Relaxed structures from a DFT study of CO adsorbed on 4H-SiC(000-1), with one H on each top C atom

They can include metastable forms and reference structures, such as a clean host or a free molecule. Learned potentials proposed many of the starting structures, and made any amorphous part.

A slab (C49H24OSi48), relaxed in r2SCAN+rVV10 with the first 36 atoms held:
122
Lattice="10.6518 0 0 -5.3259 9.2248 0 0 0 28" pbc="T T F"
H 0 0 5
H 5.326 0 5
H 2.663 1.537 5
H 7.989 1.537 5
H 0 3.075 5
H 5.326 3.075 5
H -2.663 4.612 5
H 2.663 4.612 5
H 0 6.15 5
H 5.326 6.15 5
H -2.663 7.687 5
H 2.663 7.687 5
Si 0 0 6.491
Si 5.326 0 6.491
Si 2.663 1.537 6.491
Si 7.989 1.537 6.491
Si 0 3.075 6.491
Si 5.326 3.075 6.491
Si -2.663 4.612 6.491
Si 2.663 4.612 6.491
Si 0 6.15 6.491
Si 5.326 6.15 6.491
Si -2.663 7.687 6.491
Si 2.663 7.687 6.491
C 3.551 0 7.114
C 8.877 0 7.114
C 0.888 1.537 7.114
C 6.213 1.537 7.114
C -1.775 3.075 7.114
C 3.551 3.075 7.114
C 0.888 4.612 7.114
C 6.213 4.612 7.114
C -1.775 6.15 7.114
C 3.551 6.15 7.114
C -4.438 7.687 7.114
C 0.888 7.687 7.114
Si 3.551 0 9.005
Si 8.877 0 9.005
Si 0.888 1.537 9.005
Si 6.214 1.537 9.005
Si -1.775 3.075 9.005
Si 3.551 3.075 9.005
Si 0.888 4.612 9.005
Si 6.214 4.612 9.005
Si -1.775 6.15 9.005
Si 3.551 6.15 9.005
Si -4.438 7.687 9.005
Si 0.888 7.687 9.005
C 0 0 9.639
C 5.326 0 9.639
C 2.663 1.537 9.639
C 7.989 1.537 9.639
C 0 3.075 9.639
C 5.326 3.075 9.639
C -2.663 4.612 9.639
C 2.663 4.612 9.639
C 0 6.15 9.639
C 5.326 6.15 9.639
C -2.663 7.687 9.639
C 2.663 7.687 9.639
Si 0 0 11.523
Si 5.326 0 11.523
Si 2.663 1.537 11.522
Si 7.989 1.537 11.523
Si 0 3.075 11.523
Si 5.326 3.075 11.523
Si -2.663 4.612 11.523
Si 2.663 4.612 11.522
Si 0 6.15 11.523
Si 5.326 6.15 11.522
Si -2.663 7.687 11.522
Si 2.663 7.687 11.523
C 1.776 0 12.153
C 7.101 0 12.153
C -0.887 1.537 12.153
C 4.439 1.537 12.153
C 1.776 3.075 12.152
C 7.101 3.075 12.153
C -0.888 4.612 12.153
C 4.439 4.612 12.153
C 1.775 6.15 12.153
C -3.551 6.15 12.152
C -0.887 7.687 12.153
C 4.438 7.687 12.153
Si 1.776 0 14.044
Si 7.101 -0.001 14.043
Si -0.888 1.536 14.044
Si 4.439 1.537 14.044
Si 1.777 3.075 14.041
Si 7.101 3.074 14.044
Si -0.887 4.613 14.045
Si 4.438 4.612 14.044
Si 1.775 6.15 14.045
Si -3.551 6.151 14.042
Si -0.887 7.687 14.045
Si 4.438 7.687 14.044
C 0 0 14.641
C 5.326 0 14.641
C 2.663 1.538 14.64
C 7.989 1.537 14.641
C 0.001 3.074 14.638
C 5.326 3.075 14.641
C -2.664 4.613 14.638
C 2.663 4.612 14.64
C 0 6.15 14.642
C 5.326 6.15 14.64
C -2.663 7.687 14.64
C 2.663 7.687 14.641
H -0.001 -0.001 15.742
H 5.327 -0.001 15.742
H 2.663 1.539 15.741
H 7.987 1.533 15.741
H 0.013 3.074 15.739
H 5.326 3.074 15.742
H -2.67 4.623 15.739
H 2.661 4.611 15.742
H -0.002 6.147 15.743
H 5.327 6.15 15.742
H -2.663 7.685 15.742
H 2.662 7.688 15.742
C -1.333 3.835 18.062
O 8.76 2.865 18.185

A slab (C49H24OSi48), relaxed in r2SCAN+rVV10 with the first 36 atoms held:
122
Lattice="10.6518 0 0 -5.3259 9.2248 0 0 0 28" pbc="T T F"
H 0 0 5
H 5.326 0 5
H 2.663 1.537 5
H 7.989 1.537 5
H 0 3.075 5
H 5.326 3.075 5
H -2.663 4.612 5
H 2.663 4.612 5
H 0 6.15 5
H 5.326 6.15 5
H -2.663 7.687 5
H 2.663 7.687 5
Si 0 0 6.491
Si 5.326 0 6.491
Si 2.663 1.537 6.491
Si 7.989 1.537 6.491
Si 0 3.075 6.491
Si 5.326 3.075 6.491
Si -2.663 4.612 6.491
Si 2.663 4.612 6.491
Si 0 6.15 6.491
Si 5.326 6.15 6.491
Si -2.663 7.687 6.491
Si 2.663 7.687 6.491
C 3.551 0 7.114
C 8.877 0 7.114
C 0.888 1.537 7.114
C 6.213 1.537 7.114
C -1.775 3.075 7.114
C 3.551 3.075 7.114
C 0.888 4.612 7.114
C 6.213 4.612 7.114
C -1.775 6.15 7.114
C 3.551 6.15 7.114
C -4.438 7.687 7.114
C 0.888 7.687 7.114
Si 3.551 0 9.005
Si 8.877 0 9.005
Si 0.888 1.537 9.005
Si 6.214 1.537 9.005
Si -1.775 3.075 9.005
Si 3.551 3.075 9.005
Si 0.888 4.612 9.005
Si 6.213 4.612 9.005
Si -1.775 6.15 9.005
Si 3.551 6.15 9.005
Si -4.438 7.687 9.005
Si 0.888 7.687 9.005
C 0 0 9.639
C 5.326 0 9.639
C 2.663 1.538 9.639
C 7.989 1.537 9.639
C 0 3.075 9.64
C 5.326 3.075 9.639
C -2.663 4.612 9.639
C 2.663 4.612 9.639
C 0 6.15 9.639
C 5.326 6.15 9.639
C -2.663 7.687 9.639
C 2.663 7.687 9.639
Si 0 0 11.523
Si 5.326 0 11.523
Si 2.663 1.538 11.523
Si 7.989 1.537 11.523
Si 0 3.075 11.523
Si 5.326 3.075 11.522
Si -2.663 4.613 11.522
Si 2.663 4.612 11.523
Si 0 6.15 11.523
Si 5.326 6.15 11.523
Si -2.663 7.687 11.522
Si 2.663 7.687 11.523
C 1.776 0 12.152
C 7.101 0 12.152
C -0.888 1.537 12.154
C 4.438 1.537 12.153
C 1.775 3.075 12.153
C 7.101 3.075 12.152
C -0.888 4.612 12.153
C 4.438 4.612 12.153
C -3.551 6.15 12.153
C 1.775 6.15 12.153
C -0.888 7.687 12.153
C 4.438 7.687 12.153
Si 1.776 0 14.042
Si -0.887 1.538 14.045
Si 4.438 1.537 14.044
Si 1.775 3.075 14.045
Si 7.1 3.076 14.041
Si -0.888 4.612 14.044
Si 4.438 4.612 14.044
Si -3.551 6.15 14.044
Si 1.775 6.15 14.045
Si -0.887 7.687 14.044
Si 4.437 7.687 14.043
Si 1.775 9.224 14.043
C 0.001 -0.001 14.639
C 5.326 0 14.641
C 2.663 1.537 14.641
C 7.987 1.538 14.638
C 0 3.075 14.642
C 5.326 3.075 14.64
C -2.663 4.612 14.64
C 2.663 4.612 14.641
C 0 6.15 14.641
C 5.326 6.15 14.641
C -2.663 7.687 14.64
C 2.663 7.688 14.641
H 5.328 -0.001 15.742
H 2.662 1.536 15.742
H 7.976 1.543 15.738
H 0.001 3.076 15.743
H 5.327 3.075 15.742
H 2.663 4.613 15.742
H 7.988 4.611 15.742
H 0 6.15 15.742
H 5.324 6.15 15.742
H -2.663 7.688 15.742
H 2.663 7.691 15.742
H -5.316 9.219 15.739
C 9.035 0.487 18.101
O 9.68 1.404 18.211

A slab (C49H24OSi48), relaxed in r2SCAN+rVV10 with the first 36 atoms held:
122
Lattice="10.6518 0 0 -5.3259 9.2248 0 0 0 28" pbc="T T F"
H 0 0 5
H 5.326 0 5
H 2.663 1.537 5
H 7.989 1.537 5
H 0 3.075 5
H 5.326 3.075 5
H -2.663 4.612 5
H 2.663 4.612 5
H 0 6.15 5
H 5.326 6.15 5
H -2.663 7.687 5
H 2.663 7.687 5
Si 0 0 6.491
Si 5.326 0 6.491
Si 2.663 1.537 6.491
Si 7.989 1.537 6.491
Si 0 3.075 6.491
Si 5.326 3.075 6.491
Si -2.663 4.612 6.491
Si 2.663 4.612 6.491
Si 0 6.15 6.491
Si 5.326 6.15 6.491
Si -2.663 7.687 6.491
Si 2.663 7.687 6.491
C 3.551 0 7.114
C 8.877 0 7.114
C 0.888 1.537 7.114
C 6.213 1.537 7.114
C -1.775 3.075 7.114
C 3.551 3.075 7.114
C 0.888 4.612 7.114
C 6.213 4.612 7.114
C -1.775 6.15 7.114
C 3.551 6.15 7.114
C -4.438 7.687 7.114
C 0.888 7.687 7.114
Si 3.551 0 9.005
Si 8.877 0 9.005
Si 0.888 1.537 9.005
Si 6.214 1.537 9.005
Si -1.775 3.075 9.005
Si 3.551 3.075 9.005
Si 0.888 4.612 9.005
Si 6.214 4.612 9.005
Si -1.775 6.15 9.005
Si 3.551 6.15 9.005
Si -4.438 7.687 9.005
Si 0.888 7.687 9.005
C 0 0 9.639
C 5.326 0 9.639
C 2.663 1.537 9.639
C 7.989 1.537 9.639
C 0 3.075 9.639
C 5.326 3.075 9.639
C -2.663 4.612 9.639
C 2.663 4.612 9.639
C 0 6.15 9.639
C 5.326 6.15 9.639
C -2.663 7.687 9.639
C 2.663 7.687 9.64
Si 0 0 11.523
Si 5.326 0 11.523
Si 2.663 1.537 11.523
Si 7.989 1.537 11.523
Si 0 3.075 11.523
Si 5.326 3.075 11.522
Si -2.663 4.612 11.523
Si 2.663 4.612 11.523
Si 0 6.15 11.523
Si 5.326 6.15 11.523
Si -2.663 7.687 11.523
Si 2.663 7.687 11.523
C 1.775 0 12.153
C 7.101 0 12.153
C -0.888 1.537 12.153
C 4.438 1.537 12.153
C 1.775 3.075 12.153
C 7.102 3.075 12.153
C -0.888 4.612 12.153
C 4.439 4.612 12.152
C -3.55 6.15 12.153
C 1.775 6.149 12.154
C -0.888 7.687 12.152
C 4.438 7.687 12.153
Si 1.775 0 14.044
Si 7.102 -0.001 14.045
Si -0.888 1.537 14.043
Si 4.439 1.537 14.044
Si 1.775 3.074 14.044
Si 7.101 3.074 14.044
Si -0.888 4.612 14.044
Si 4.44 4.612 14.042
Si -3.551 6.15 14.044
Si 1.776 6.151 14.045
Si -0.888 7.688 14.042
Si 4.438 7.687 14.045
C 0 0 14.641
C 5.326 -0.001 14.64
C 2.663 1.537 14.641
C 7.989 1.537 14.641
C 0 3.074 14.641
C 5.326 3.075 14.64
C -2.663 4.612 14.641
C 2.664 4.612 14.638
C 5.326 6.149 14.64
C -0.001 6.15 14.638
C -2.663 7.687 14.64
C 2.663 7.687 14.642
H -0.001 0 15.742
H 2.663 1.537 15.742
H 7.99 1.537 15.742
H -0.002 3.071 15.741
H 5.326 3.076 15.742
H -2.663 4.611 15.742
H 2.675 4.612 15.739
H 5.324 6.148 15.742
H -0.006 6.16 15.739
H -2.662 7.688 15.742
H 2.662 7.684 15.743
H 0 9.223 15.742
C 1.32 5.344 18.068
O 0.758 4.377 18.197

A slab (C49H24OSi48), relaxed in r2SCAN+rVV10 with the first 36 atoms held:
122
Lattice="10.6518 0 0 -5.3259 9.2248 0 0 0 28" pbc="T T F"
H 0 0 5
H 5.326 0 5
H 2.663 1.537 5
H 7.989 1.537 5
H 0 3.075 5
H 5.326 3.075 5
H -2.663 4.612 5
H 2.663 4.612 5
H 0 6.15 5
H 5.326 6.15 5
H -2.663 7.687 5
H 2.663 7.687 5
Si 0 0 6.491
Si 5.326 0 6.491
Si 2.663 1.537 6.491
Si 7.989 1.537 6.491
Si 0 3.075 6.491
Si 5.326 3.075 6.491
Si -2.663 4.612 6.491
Si 2.663 4.612 6.491
Si 0 6.15 6.491
Si 5.326 6.15 6.491
Si -2.663 7.687 6.491
Si 2.663 7.687 6.491
C 3.551 0 7.114
C 8.877 0 7.114
C 0.888 1.537 7.114
C 6.213 1.537 7.114
C -1.775 3.075 7.114
C 3.551 3.075 7.114
C 0.888 4.612 7.114
C 6.213 4.612 7.114
C -1.775 6.15 7.114
C 3.551 6.15 7.114
C -4.438 7.687 7.114
C 0.888 7.687 7.114
Si 3.551 0 9.005
Si 8.877 0 9.005
Si 0.888 1.537 9.005
Si 6.214 1.537 9.005
Si -1.775 3.075 9.005
Si 3.551 3.075 9.005
Si 0.888 4.612 9.005
Si 6.214 4.612 9.005
Si -1.775 6.15 9.005
Si 3.551 6.15 9.005
Si -4.438 7.687 9.005
Si 0.888 7.687 9.005
C 0 0 9.639
C 5.326 0 9.639
C 2.663 1.537 9.639
C 7.989 1.537 9.639
C 0 3.075 9.639
C 5.326 3.075 9.64
C -2.663 4.612 9.64
C 2.663 4.612 9.639
C 0 6.149 9.639
C 5.326 6.149 9.64
C -2.663 7.687 9.639
C 2.663 7.687 9.639
Si 0 -0.001 11.523
Si 5.326 0 11.523
Si 2.663 1.537 11.523
Si 7.989 1.537 11.522
Si 0 3.075 11.523
Si 5.326 3.075 11.523
Si -2.663 4.612 11.523
Si 2.663 4.612 11.523
Si 0 6.149 11.523
Si 5.326 6.149 11.523
Si -2.663 7.687 11.523
Si 2.663 7.687 11.523
C 1.775 0 12.153
C 7.101 0 12.153
C -0.888 1.537 12.152
C 4.438 1.537 12.153
C 1.775 3.075 12.152
C 7.101 3.075 12.153
C -0.887 4.612 12.154
C 4.438 4.612 12.153
C -3.551 6.149 12.153
C 1.776 6.149 12.153
C -0.888 7.687 12.152
C 4.438 7.687 12.153
Si 1.775 0 14.044
Si 7.101 -0.001 14.044
Si 4.438 1.537 14.044
Si 9.764 1.536 14.042
Si 1.776 3.075 14.043
Si 7.101 3.075 14.044
Si -0.888 4.612 14.046
Si 4.438 4.612 14.045
Si -3.551 6.149 14.044
Si 1.776 6.149 14.043
Si -0.888 7.688 14.043
Si 4.438 7.686 14.044
C 0 -0.001 14.64
C 5.326 -0.001 14.641
C 2.663 1.537 14.641
C 7.989 1.537 14.64
C 0 3.073 14.638
C 5.326 3.075 14.641
C -2.664 4.612 14.641
C 2.662 4.612 14.641
C 5.326 6.149 14.641
C 0 6.15 14.639
C -2.663 7.687 14.641
C 2.663 7.687 14.641
H -0.001 0 15.742
H 5.325 -0.001 15.742
H 2.663 1.539 15.742
H 7.99 1.538 15.742
H 0.005 3.062 15.739
H 5.326 3.075 15.742
H 2.659 4.611 15.742
H 7.984 4.612 15.742
H 5.326 6.149 15.742
H 0.004 6.16 15.739
H -2.662 7.686 15.742
H 2.663 7.685 15.742
C 0.033 4.565 18.105
O -1.09 4.619 18.166
